Computed values

r2SCAN meta-GGA run on Pt₃Si in I4/mcm finished: average Bader charge of Pt = -0.52 e, average Bader charge of Si = 1.57 e
r2SCAN meta-GGA run on La4Ru3C5 in C2/m finished: average Bader charge of La = 1.58 e, average Bader charge of Ru = -0.37 e, average Bader charge of C = -1.05 e
r2SCAN+rVV10 run on Ba₃Nb₂O₇ in Cmmm finished: average Bader charge of Ba = 1.53 e, average Bader charge of Nb = 2.46 e, average Bader charge of O = -1.36 e
r2SCAN+U run on Rb₂NiPdCl₆ in Fm3̄m finished: average Bader charge of Rb = 0.88 e, average Bader charge of Ni = 1.15 e, average Bader charge of Pd = 0.89 e, average Bader charge of Cl = -0.63 e
r2SCAN+rVV10 run on BaGd₂Se₄ in Pnma finished: average Bader charge of Ba = 1.46 e, average Bader charge of Gd = 1.87 e, average Bader charge of Se = -1.30 e
r2SCAN meta-GGA run on HfTiCSb in P63mc finished: average Bader charge of Hf = 1.68 e, average Bader charge of Ti = 1.51 e, average Bader charge of C = -2.18 e, average Bader charge of Sb = -1.00 e
r2SCAN+rVV10 run on Rb₄PdP₂Se₈ in P1̄ finished: average Bader charge of Rb = 0.82 e, average Bader charge of Pd = 0.17 e, average Bader charge of P = 0.54 e, average Bader charge of Se = -0.56 e
r2SCAN meta-GGA run on LaEuPt₂Ge₄ in Amm2 finished: average Bader charge of La = 1.59 e, average Bader charge of Eu = 1.41 e, average Bader charge of Pt = -1.26 e, average Bader charge of Ge = -0.12 e
r2SCAN+rVV10 run on Rb₂NaYBr₆ in P2₁/c finished: average Bader charge of Rb = 0.86 e, average Bader charge of Na = 0.87 e, average Bader charge of Y = 2.09 e, average Bader charge of Br = -0.78 e
r2SCAN meta-GGA run on Ag₆AlSb in P4/mmm finished: average Bader charge of Ag = -0.16 e, average Bader charge of Al = 1.03 e, average Bader charge of Sb = -0.07 e
r2SCAN+rVV10 run on SbTe₃ in P4/mmm finished: average Bader charge of Sb = 0.30 e, average Bader charge of Te = -0.10 e
r2SCAN+U run on chromium(II) diphosphate in C2/m finished: average Bader charge of Cr = 1.55 e, average Bader charge of P = 3.91 e, average Bader charge of O = -1.56 e
r2SCAN+rVV10 run on C₃H₃N₇O₃ in P1̄ finished: average Bader charge of C = 1.05 e, average Bader charge of H = 0.25 e, average Bader charge of O = -0.51 e, average Bader charge of N = -0.34 e
r2SCAN meta-GGA run on Y₂MgCoC in P4/mmm finished: average Bader charge of Y = 1.39 e, average Bader charge of Mg = -0.47 e, average Bader charge of Co = -0.63 e, average Bader charge of C = -1.68 e
r2SCAN meta-GGA run on Sc3HfZr2 in Pmmn finished: average Bader charge of Sc = 0.94 e, average Bader charge of Hf = -1.47 e, average Bader charge of Zr = -0.68 e
r2SCAN meta-GGA run on NdNi₄B in P6/mmm finished: average Bader charge of Nd = 1.49 e, average Bader charge of Ni = -0.29 e, average Bader charge of B = -0.34 e
r2SCAN meta-GGA run on Zn3Ti2O7 in Cmc21 finished: average Bader charge of Zn = 1.36 e, average Bader charge of Ti = 2.35 e, average Bader charge of O = -1.25 e
r2SCAN meta-GGA run on Sc4Pd5Pt in C2/m finished: average Bader charge of Sc = 1.63 e, average Bader charge of Pd = -1.02 e, average Bader charge of Pt = -1.40 e
r2SCAN meta-GGA run on Rh₃Si₄ in Pnma finished: average Bader charge of Rh = -1.06 e, average Bader charge of Si = 0.80 e
r2SCAN+rVV10 run on K₂RaBr₆ in P1̄ finished: average Bader charge of K = 0.85 e, average Bader charge of Ra = 1.60 e, average Bader charge of Br = -0.55 e
r2SCAN+rVV10 run on stannite Cu2ZnSiTe4 in I-42m finished: average Bader charge of Cu = 0.19 e, average Bader charge of Zn = 0.58 e, average Bader charge of Si = 0.79 e, average Bader charge of Te = -0.44 e
r2SCAN meta-GGA run on K₃CoRh₂Se₆ in C2/m finished: average Bader charge of K = 0.77 e, average Bader charge of Co = 0.66 e, average Bader charge of Rh = 0.36 e, average Bader charge of Se = -0.62 e
r2SCAN meta-GGA run on Mg6Ni16Si7 in Fm-3m finished: average Bader charge of Mg = 1.60 e, average Bader charge of Ni = -0.63 e, average Bader charge of Si = 0.08 e
r2SCAN+U run on RbNpO2(CO3) in Pmn21 finished: average Bader charge of Rb = 0.91 e, average Bader charge of Np = 2.69 e, average Bader charge of C = 2.36 e, average Bader charge of O = -1.19 e
r2SCAN meta-GGA run on Rh2ZnAl in Fm-3m finished: average Bader charge of Rh = -1.24 e, average Bader charge of Zn = 0.47 e, average Bader charge of Al = 2.02 e
r2SCAN meta-GGA run on Rb₃CaCd₂F₉ in P3̄m1 finished: average Bader charge of Rb = 0.91 e, average Bader charge of Ca = 1.66 e, average Bader charge of Cd = 1.49 e, average Bader charge of F = -0.82 e
r2SCAN+U run on Mg(VO)₄(PO₄)₄ in P1 finished: average Bader charge of Mg = 1.79 e, average Bader charge of V = 2.33 e, average Bader charge of P = 3.89 e, average Bader charge of O = -1.33 e
r2SCAN meta-GGA run on CsInSiO4 in Imm2 finished: average Bader charge of Cs = 0.89 e, average Bader charge of In = 1.91 e, average Bader charge of Si = 3.32 e, average Bader charge of O = -1.53 e
r2SCAN meta-GGA run on B27 titanium monosilicide finished: average Bader charge of Ti = 1.26 e, average Bader charge of Si = -1.26 e
r2SCAN+U run on Li₄MnNb₂WO₁₂ in P1 finished: average Bader charge of Li = 0.90 e, average Bader charge of Mn = 2.05 e, average Bader charge of Nb = 2.88 e, average Bader charge of W = 3.24 e, average Bader charge of O = -1.22 e
r2SCAN+rVV10 run on Ag₂HgSiTeS₃ in Cm finished: average Bader charge of Ag = 0.38 e, average Bader charge of Hg = 0.47 e, average Bader charge of Si = 2.29 e, average Bader charge of Te = -0.33 e, average Bader charge of S = -1.06 e
r2SCAN meta-GGA run on YPt₂Si in Cmcm finished: average Bader charge of Y = 1.80 e, average Bader charge of Pt = -1.24 e, average Bader charge of Si = 0.68 e